{"compound": "ordered Sn1.5Si1.5Pb", "space_group": "P3m1, #156", "system": "biaxially strained by +1% in the (10-10) plane", "method": "optPBE-vdW", "remark": "doubtful: the k-mesh, or the interpolation on it, may be too coarse; without LO-TO splitting", "maximum zone-center phonon frequency (no LO-TO splitting) [cm⁻¹]": 292}
{"compound": "RbCdBiF6", "space_group": "P312, #149", "system": "cell parameters taken from RbHgBiF6", "method": "r²SCAN", "remark": "without LO-TO splitting", "maximum zone-center phonon frequency (no LO-TO splitting) [cm⁻¹]": 417}
{"compound": "CdMg4SeTe4", "space_group": "I4/mmm", "system": "at 4 GPa", "method": "r²SCAN", "remark": "without LO-TO splitting", "maximum zone-center phonon frequency (no LO-TO splitting) [cm⁻¹]": 236}
{"compound": "Ga2Al2N3P", "space_group": "Cmm2", "system": "+0.5% biaxial strain in the (001) plane", "method": "PET-MAD-S 1.6 (machine-learned potential)", "remark": "without LO-TO splitting", "maximum zone-center phonon frequency (no LO-TO splitting) [cm⁻¹]": 627}
{"compound": "Ti2CuGe", "space_group": "P4/mmm, #123", "method": "GGA-PBEsol", "remark": "without LO-TO splitting", "maximum zone-center phonon frequency (no LO-TO splitting) [cm⁻¹]": 327}
{"compound": "CuAl2-type iron digermanide", "system": "-2.4% axial strain in the [001] direction", "method": "r²SCAN", "remark": "without LO-TO splitting", "maximum zone-center phonon frequency (no LO-TO splitting) [cm⁻¹]": 347}
{"compound": "Ba2Ca2Au4As3P", "space_group": "Cm", "method": "r²SCAN", "remark": "without LO-TO splitting", "maximum zone-center phonon frequency (no LO-TO splitting) [cm⁻¹]": 262}
{"compound": "Sc2AsO", "space_group": "R-3m", "method": "MACE-MPA-0 (machine-learned potential)", "remark": "without LO-TO splitting", "maximum zone-center phonon frequency (no LO-TO splitting) [cm⁻¹]": 217}
{"compound": "AgSn2Te3", "space_group": "Immm, #71", "method": "PET-MAD-S 1.6 (machine-learned potential)", "remark": "without LO-TO splitting", "maximum zone-center phonon frequency (no LO-TO splitting) [cm⁻¹]": 111}
{"compound": "ZrZnNi4", "space_group": "F-43m, #216", "system": "at 2.5 gigapascals", "method": "GGA-PBEsol", "remark": "without LO-TO splitting", "maximum zone-center phonon frequency (no LO-TO splitting) [cm⁻¹]": 405}
{"compound": "Cs2AuH", "space_group": "R-3m, #166", "method": "GGA-PBEsol", "remark": "without LO-TO splitting", "maximum zone-center phonon frequency (no LO-TO splitting) [cm⁻¹]": 502}
{"compound": "LiTiRhPb", "space_group": "F-43m", "system": "at 5 GPa", "method": "GGA-PBEsol", "remark": "without LO-TO splitting", "maximum zone-center phonon frequency (no LO-TO splitting) [cm⁻¹]": 405}